- Cd1 Se1 (space group F-43m), coherent (111) twin boundary, twinned by rotation, not reflection, boundary recurring every 36 Å: HSE06 on r²SCAN geometries (remark: not checked against measurements; a shift away from the gap comes only from the repetition) computed band gap narrowing -0.006 eV, valence band edge relative to the perfect crystal's 0.000 eV, conduction band edge relative to the perfect crystal's 0.006 eV
- Al1 Sb1 (space group F-43m), coherent (111) twin boundary, twinned by rotation, not reflection, boundary recurring every 36 Å: TASK on r²SCAN geometries (remark: not checked against measurements; a shift away from the gap comes only from the repetition) computed band gap narrowing -0.012 eV, valence band edge relative to the perfect crystal's 0.012 eV, conduction band edge relative to the perfect crystal's 0.024 eV